{"compound": "V_O + H near the interface of a-La2O3 on a-SiO2", "system": "6.0 Å into the amorphous SiO2 from interface 1", "method": "HISS", "remark": "one site in one model; includes a wider rearrangement of the stack; the same calculation in HSE06 missed its lab check", "transition level above valence band of amorphous La2O3 (+1/0) [eV]": 3.08, "transition level above valence band of amorphous La2O3 (0/-1) [eV]": 4.05}
{"compound": "GaInO4Zn", "space_group": "R3m", "system": "V_O, ordered model, (1 Ga + 3 Zn)-coordinated O site, charge +2, no free-carrier scattering, 1e20 defects/cm³", "method": "HSE06 (partly with r²SCAN force constants) + T-matrix and Boltzmann transport", "remark": "the same calculation in r2SCAN missed its lab check on dopants that give free carriers; the defect's scattering is probably a little low; the real, disordered material conducts heat much less well; a lower structure may have been missed; this charge state may not be the stable one", "mean phonon-defect scattering rate (0.5 THz) [ns⁻¹]": 0.062, "mean phonon-defect scattering rate (1 THz) [ns⁻¹]": 1.0, "mean phonon-defect scattering rate (1.5 THz) [ns⁻¹]": 5.7, "mean phonon-defect scattering rate (2 THz) [ns⁻¹]": 36}
{"compound": "α-cristobalite SiO2(101) with 4.9 single silanols per nm²", "system": "band of the bend of OH bonded to Si (mixed with the Si-O stretch of OH bonded to Si; motion of the slab's own bonds; the lower in wavenumber of 2 such; one mode per cell) at the reacting site before the step O-SiMe3* + Sn(NMe2)4 → O-Sn(NMe2)3* + SiMe3(NMe2) (earlier: SiMe3(NMe2) binds at O-H and loses NMe2 as HNMe2), 1.6 nm² cell", "method": "rev-vdW-DF2", "remark": "such values missed their lab check in r2SCAN+rVV10", "harmonic wavenumber [cm-1]": 865}
{"compound": "In2O3 in the amorphous phase", "system": "In atom (neighbours O at 2.13, 2.13, 2.18, 2.26, 2.32 and 2.32 Å; nearest metal In at 3.17 Å; 3.32 Å from the defect) at an O vacancy (charge +2; the missing O was bonded to 4 In; nearest metals In at 2.1 Å, In at 2.3 Å, In at 2.6 Å, In at 2.7 Å and In at 3.3 Å)", "method": "LAK ΔSCF on r²SCAN geometries", "remark": "not checked against measurements; a learned potential made the glass; without the cell's charged background, about 0.2 eV higher per unit of positive charge", "core-level In 3d binding-energy shift (relative to its element's mean in the defect-free film) [eV]": 0.43}
{"compound": "wurtzite AlN", "space_group": "P63mc", "system": "Ca on Al's site next to Ga on Al's site, charge 0, spin 1/2, about C1 symmetry, nucleus: N with 3 Al at 1.88 to 1.90 Å and 1 Ga at 1.91 Å, 2.85 Å from the atom with the most spin", "method": "DD-PBE0 on HSE06 geometries", "isotropic ¹⁴N hyperfine coupling a [MHz]": 3.45, "axial ¹⁴N hyperfine coupling b (A∥ = a + 2b) [MHz]": 3.61, "quadrupole coupling eQVzz/h of ¹⁴N [MHz]": 1.26, "net spin on the atom (in its Voronoi cell) [electrons]": 0.063}
{"compound": "monoclinic ZrO2(-111) bearing 4.5 bridging OH per nm² (hydroxylated)", "system": "reaction O-H* + Zr(MeCp)2Me(OMe) → O-Zr(MeCp)2(OMe)* + CH4 (first ligand exchange), 1.33 nm² cell", "method": "rev-vdW-DF2//r²SCAN+rVV10", "remark": "not checked against measurements; includes a rearrangement of the surface", "adsorption energy before reaction (negative if bound) [eV]": -1.44}
{"compound": "one additional Cl atom incorporated in an amorphous Al60Ti40 matrix", "system": "in one cell, at the most stable site, with nearby atoms Ti 2.31, Ti 2.36, Ti 2.40, Ti 2.43, Al 2.57 Å away", "method": "DFT-r2SCAN", "remark": "a most stable site has a host atom moved to another place, and a lower one may have been missed; a learned potential made the glass", "vibrational frequency of Cl in the fixed host (lowest of three modes) [cm⁻¹]": 225, "vibrational frequency of Cl in the fixed host (middle of three modes) [cm⁻¹]": 237, "vibrational frequency of Cl in the fixed host (highest of three modes) [cm⁻¹]": 366}
{"compound": "wurtzite-structure ZnO with 50% of its cation sites occupied by Ca", "system": "stress-free, one quasi-random Zn24Ca24O48 cell", "method": "r²SCAN+rVV10", "remark": "not checked against measurements", "static permittivity perpendicular to c (at fixed strain)": 8.48, "static permittivity along c (at fixed strain)": 13.68}
{"compound": "AlHBr2 adsorbed on Al-terminated D023-ZrAl3(110)", "method": "r²SCAN+rVV10//rev-vdW-DF2", "remark": "the same calculation in rev-vdW-DF2 missed its lab check", "adsorption energy (negative if bound) [eV]": -2.52, "formation energy (against Al(s), HBr(g) and H2(g)) [eV]": -4.19}
{"compound": "H2O2* → OOH* + H* on Rh(111) precovered with 6.0 Cl/nm²", "system": "1.01 nm² cell", "method": "RPBE//rev-vdW-DF2", "remark": "any barrier to entering the layer is left out", "energy of the transition state relative to the gas-phase reactant [eV]": 0.83}
{"compound": "Al3Os2", "space_group": "I4/mmm", "system": "freestanding 0.88-nm-thick (110)-oriented thin film, 4 atomic layers", "method": "PBEsol on rescaled r²SCAN geometries", "remark": "this method missed its lab check on elements' work functions", "work function [eV]": 4.87}
{"compound": "Nb self-diffusion along the Σ3 (112)[1-10] symmetric tilt grain boundary in bcc Nb", "method": "DFT-PBEsol", "remark": "the same calculation in r2SCAN missed its lab check; may depend on the cell's width", "activation energy in the easiest direction minus the bulk's [eV]": -0.33}
{"compound": "reaction Al(CH3)2Cl* → Al(CH3)Cl* + CH3* on Al-terminated γ-TiAl(110) precovered with 17.5 F per nm²", "system": "1.37 nm² cell", "method": "rev-vdW-DF2", "remark": "the layer has a lower arrangement that the search missed; the barrier may be too high, as the path starts above the reactants' lowest state; the surface itself rearranges; the search may have missed a lower arrangement of the layer; may include a further rebuilding of the surface; DFT didn't follow the whole path", "Al-C distance in the transition state (breaking bond) [Å]": 1.98, "magnitude of the transition state's imaginary frequency (rigid slab) [cm-1]": 3, "zero-point correction to the forward barrier [eV]": -0.02}
{"compound": "non-crystalline In–Ga–Zn oxide with [In]:[Ga]:[Zn] = 3:2:1", "system": "O atom (bonded to 3 In and 1 Zn; 2.79 Å from the defect) at an O vacancy (charge 0; the missing O was bonded to 1 Ga and 3 Zn; nearest metals Zn at 1.6 Å, Ga at 1.7 Å, Zn at 2.3 Å, Zn at 2.5 Å and In at 3.2 Å)", "method": "DFT-r2SCAN", "remark": "not checked against measurements; a learned potential made the glass; with the core hole its sign may differ", "initial-state O 1s binding-energy shift (relative to its element's mean in the defect-free film) [eV]": -0.10, "initial-state O 1s binding-energy shift (relative to the same atom without the defect) [eV]": 0.13}
{"compound": "the reaction HCHO* → HCO* + H* on Ru(0001) precovered with 1.9 (MeCp) per nm²", "system": "1.59 nm² cell", "method": "RPBE//rev-vdW-DF2", "remark": "an adsorbed state may be short-lived", "reverse activation barrier from the separately adsorbed products [eV]": 0.55}
{"compound": "NH3-mediated Si–Ge bond hydrolysis in Si(OH)3–GeH3 (SiGe cluster model) in water", "system": "3 further explicit waters, etchant at 1 mol/L, associative path", "method": "ωB97M-V/SMD//B3LYP-D4", "remark": "this method missed its lab check; in ωB97M-V/SMD it lies below a neighboring minimum, so is no barrier from that side", "Gibbs energy of the second transition state relative to the separated reactants (H transfer, 25 °C) [kJ/mol]": 51.9, "Gibbs energy of the third transition state relative to the separated reactants (Si-Ge breaks, 25 °C) [kJ/mol]": 40.4}
{"compound": "MgO", "space_group": "Fm-3m", "system": "Na on Mg's site next to a vacancy of Mg, charge 0, spin 3/2, about Cs symmetry, nucleus: Na with 6 O at 2.21 to 2.25 Å, part of the defect, 2.25 Å from the atom with the most spin", "method": "DFT-HSE06", "remark": "the isotropic part lacks core polarization", "principal ²³Na hyperfine value (smallest in size) [MHz]": -1.28, "principal ²³Na hyperfine value (middle in size) [MHz]": -2.04, "principal ²³Na hyperfine value (largest in size) [MHz]": -3.23}
{"compound": "non-crystalline In–Ga–Zn oxide with [In]:[Ga]:[Zn] = 3:1:2", "system": "O atom (bonded to 2 In and 2 Ga; 2.71 Å from the defect) at an O vacancy holding one H (charge +1; as H on metal; the missing O was bonded to 3 In and 1 Ga; nearest metals Ga at 1.9 Å, In at 2.2 Å, In at 2.3 Å, In at 2.7 Å and Zn at 3.0 Å)", "method": "DFT-r2SCAN", "remark": "such values missed their lab check; a learned potential made the glass", "quadrupole coupling C_Q of ¹⁷O [MHz]": 2.42, "field-gradient asymmetry η": 0.80}
{"compound": "RhSi", "space_group": "Pnma", "system": "Li-on-Si substitution (Li_Si)", "method": "DFT-r2SCAN", "Bader charge of Li [e]": 0.84, "magnetic moment of Li [μB]": 0, "relaxation volume [Å³]": -0.5, "shortest Li-Rh distance [Å]": 2.46, "shortest Li-Si distance [Å]": 2.63}
{"compound": "2H-MoS2 (P63/mmc) with Se on 2.08% of the S sites (7.7×10²⁰ cm⁻³)", "system": "bulk layered crystal, periodic array of neutral dopants, at the undoped r2SCAN+rVV10 lattice, no spin-orbit coupling", "method": "TASK on r²SCAN+rVV10 geometries", "remark": "not checked against measurements", "band velocity relative to the undoped band's (corrected for the array's band folding, conduction band, at the level that one electron per dopant would reach)": 1.02, "spectral weight kept by the unfolded band (conduction band, at the level that one electron per dopant would reach) [%]": 96, "share of the band on Se (conduction band, at the level that one electron per dopant would reach) [%]": 0.7, "share of the band on the replaced atom before doping (conduction band, at the level that one electron per dopant would reach) [%]": 0.6}
{"compound": "non-crystalline In–Ga–Zn oxide with [In]:[Ga]:[Zn] = 1:2:1", "system": "O atom (neighbours Zn at 1.88 Å (which has 4 O), Zn at 1.96 Å (3 O), Ga at 1.98 Å (6 O), Zn at 2.09 Å (4 O); 2.62 Å from the defect) at interstitial H (charge -1; as H on metal; nearest metals Zn at 1.6 Å, Zn at 1.8 Å, Zn at 2.9 Å, In at 3.3 Å and Ga at 3.5 Å)", "method": "HSE06 on r²SCAN geometries", "remark": "such values missed their lab check; a learned potential made the glass; usually not the lowest form at this charge; includes a lasting rearrangement of the glass", "quadrupole coupling C_Q of ¹⁷O [MHz]": 2.54, "field-gradient asymmetry η": 0.33}
{"compound": "gaseous IrH(SiH3)2(PF3)3", "method": "ωB97X-D3(BJ)", "dipole moment [D]": 1.87}
{"compound": "baddeleyite-type HfO2", "system": "complex formed by a Cu interstitial and an Al-on-Hf substitution (Cu_i–Al_Hf), charge -1, spin 1/2, about C1 symmetry, nucleus: Hf with 7 O at 2.04 to 2.27 Å, 4.53 Å from the atom with the most spin", "method": "DFT-HSE06", "remark": "hardly checked against measurements for such a metal; this charge is never the stable one; the orbital term is left out, and may be large; the isotropic part lacks core polarization", "principal ¹⁷⁷Hf hyperfine value (smallest in size) [MHz]": 34.2, "principal ¹⁷⁷Hf hyperfine value (middle in size) [MHz]": 34.9, "principal ¹⁷⁷Hf hyperfine value (largest in size) [MHz]": 37.4}
{"compound": "gas-phase ion-pair formation e⁻ + SbH2(OSiMe3) → SbH(OSiMe3)⁺ + H⁻ + e⁻", "method": "B2GP-PLYP-D3(BJ)//ωB97X-D3(BJ)", "remark": "not checked against measurements", "thermochemical threshold energy at 0 K [eV]": 9.58}
{"compound": "H atom on Si-terminated IrSi(011) with axes b < a < c and an OH precoverage of 5.1 nm⁻²", "system": "1.57 nm² cell", "method": "rev-vdW-DF2", "shortest bond from adsorbate H to surface Ir [Å]": 1.60}
{"compound": "initially bare monoclinic WO3(001), after adsorbing 1.8 HBr per nm²", "system": "1.08 nm² cell", "method": "rev-vdW-DF2//r²SCAN+rVV10", "shift of the vacuum level from the unmodified surface (against the potential deep in the slab) [eV]": -0.09}
{"compound": "Sn-decorated Σ17 [001](530) symmetric tilt GB of bcc-Mo", "system": "substituting for Mo, 3.46 solute atoms per nm²", "method": "PBEsol + Landauer transport", "remark": "the same calculation in r2SCAN missed its lab check on pure metals' clean boundaries; may not be converged", "specific resistance added to the clean boundary's [fΩ m²]": 0.117, "specific resistance [fΩ m²]": 0.928, "mean electron reflection probability [%]": 53.5, "Landauer conductance per area [×10¹⁵ S/m²]": 0.5760}
{"compound": "Ge- and Ce-codoped o-Hf0.5Zr0.5O2 (Pca2₁), Ge at 6.25% and Ce at 6.25% of the cation sublattice", "system": "stress-free, one quasi-random Hf14Zr14Ge2Ce2O64 cell, uniform polarization reversal through the tetragonal structure", "method": "r²SCAN+rVV10", "remark": "this method missed its lab check; the path passes a structure below both polar states; probably an upper bound; real films switch at far lower fields", "intrinsic coercive field from the path's steepest slope (forward) [MV/cm]": 7.1, "intrinsic coercive field from the path's steepest slope (backward) [MV/cm]": 10.8}
{"compound": "gaseous Al(allyl)Me2", "system": "name: (allyl)dimethylaluminium", "method": "binary-encounter-Bethe (BEB) theory on G0W0 levels//ωB97X-D3(BJ)", "remark": "not checked against measurements", "electron-impact ionization rate coefficient (Maxwellian electrons, kT = 2 eV) [m³/s]": 5.8e-16, "electron-impact ionization rate coefficient (Maxwellian electrons, kT = 3 eV) [m³/s]": 4.3e-15, "electron-impact ionization rate coefficient (Maxwellian electrons, kT = 5 eV) [m³/s]": 2.7e-14, "electron-impact ionization rate coefficient (Maxwellian electrons, kT = 10 eV) [m³/s]": 1.3e-13}
{"compound": "unpassivated Al(111) surface", "system": "reaction H2 → H* + H* (dissociative adsorption), 1.10 nm² cell", "method": "RPBE//r²SCAN+rVV10", "remark": "not checked against measurements", "adsorption energy before reaction (negative if bound) [eV]": 0.01, "reaction energy (from the separated reactants to the product) [eV]": 0.67}
{"compound": "Ge(100)-(2×1), with one H on each dimer atom", "system": "F atom (bonded to Ge of the surface; 0.1 Å above the adsorbate-free surface's top heavy atom) of reacted ClF3 (split into ClF (on H) and 2 × F (on Ge)), coverage 0.78 per nm²", "method": "HSE06 ΔSCF on r²SCAN+rVV10 geometries", "remark": "not checked against measurements; other products may be lower", "core-level F 1s binding-energy shift (relative to F bonded to Cl in gaseous ClF3, a mean over 3 such atoms) [eV]": -4.55}
{"compound": "thermal ALD of Ir on Ir(100) from Ir(C2H4)2Cp, then H2", "system": "doses: 10 Pa for 2 s then 100 Pa for 10 s, with 5 s purges", "method": "a mean-field microkinetic model on r²SCAN+rVV10//rev-vdW-DF2 (worse than guessing on published processes)", "remark": "this model missed its lab check; the model has no sink for the precursor's carbon, so any that stays limits growth; self-limited growth", "net Ir growth per cycle (300 °C) [atoms/nm²]": 0.90, "net Ir growth per cycle (400 °C) [atoms/nm²]": 1.0}